{"compound": "nickel (001)/lanthanum scandate (100) interface", "method": "r2SCAN+rVV10 with HSE06 band edges", "electron barrier [eV]": 2.17}
{"compound": "TaPd3 on InGaAs2(001)", "method": "r2SCAN with HSE06 band edges", "remark": "this method failed its lab check", "electron barrier [eV]": 0.08, "hole barrier [eV]": 0.44}
{"compound": "film of titanium (0001) [P63/mmc] on zirconia (110) [Fm-3m]", "method": "r2SCAN+rVV10 with HSE06 band edges", "remark": "this method failed a lab check: a barrier's change between two metals on one substrate", "electron barrier [eV]": 0.46, "hole barrier [eV]": 4.54}
{"compound": "interface between chromium monoboride and AlGaSb2 (001)", "method": "r2SCAN with HSE06 band edges", "remark": "this method failed its lab check", "electron barrier [eV]": 0.84, "hole barrier [eV]": 0.01}
{"compound": "film of hafnium (10-11) [P63/mmc] on silicon carbide (110) [F-43m]", "experiment": "Hf on SiC (6H): Schottky barrier for electrons = 0.97 eV (n-type, I-V)", "method": "r2SCAN+rVV10 with HSE06 band edges", "remark": "this method failed a lab check: a barrier's change between two metals on one substrate", "electron barrier [eV]": 0.72, "hole barrier [eV]": 1.51}
{"compound": "palladium (111)/rutile-structured titanium dioxide (101) interface", "experiment": "Pd on TiO2: Schottky barrier for electrons = 0.67 eV (initial value in air, before hydrogen exposure)", "method": "r2SCAN+rVV10 with HSE06 band edges", "electron barrier [eV]": 0.82}
{"compound": "film of bismuth iridate (111) [Fd-3m] on gallium selenide (0001) [P-6m2]", "method": "r2SCAN+rVV10 with HSE06 band edges", "remark": "this method failed a lab check: a barrier's change between two metals on one substrate", "electron barrier [eV]": 0.24, "hole barrier [eV]": 1.54}
{"compound": "interface between Cu2As and silicon (100)", "method": "r2SCAN with HSE06 band edges", "remark": "this method failed its lab check", "electron barrier [eV]": 0.25, "hole barrier [eV]": 0.87}